Simulation summary

compound; symmetry; theory; net magnetic moment μ [μB/atom]
SrGa5Si; P4/mmm; DFT (r2SCAN); 0.0
dimorphite (As4S3); Pnma; r2SCAN+rVV10; 0.0
Th3P4; I-43d; DFT (r2SCAN); 0.0
RbBaSnNbO₆; No. 216; DFT (r2SCAN); 0.0
NaLi2Ca3Mg3SbAs2Te3; P31m; DFT (r2SCAN); 0.0
ZnBe₃Te₄; No. 217; DFT (r2SCAN); 0.0
HgVO₃; No. 2; DFT (r2SCAN); 0.0
Ra4Pt5Cd; C2/m; DFT-PBEsol; 0.0
NaAgI2; R-3m; DFT (r2SCAN); 0.0
BeSiN₂; No. 115; r2SCAN+rVV10; 0.0
MgNi; No. 221; DFT (r2SCAN); 0.1
CsAuAl2Te4; C2/c; DFT (r2SCAN); 0.0
BiNiO₃; No. 62; DFT (r2SCAN); 0.0
Sc₂Mg₁₂N₃; No. 156; DFT (r2SCAN); 0.0
BiCoNbO₅; No. 55; r2SCAN+U; 0.0
Nb₅NiAl₂; No. 140; DFT-PBEsol; 0.0